With WC, we obtain for TlAgMnSnI6 in R3, #146 a net magnetization of 0.5 Bohr magnetons per atom.
With HSE06, we obtain for Fe5Ni4Si3 in Imm2, #44 (ordered, space group Imm2, 50% unlike pairs) a net magnetization of 1.2 Bohr magnetons per atom.
Calculations on Eu2CuAu3Pb4 in C222, #21 with r2SCAN yield a net magnetization of 1.4 Bohr magnetons per atom.
With LDA+U, we obtain for CrInF6 in R-3, #148 a net magnetization of 0.4 Bohr magnetons per atom.